Crystal  Space group  Case  Functional  E_vac − EF [eV]
LaAu₂(011) surface  Imma  -  r2SCAN+rVV10  3.26
BaBi3  Pm-3m  (111) surface  r2SCAN+rVV10  3.44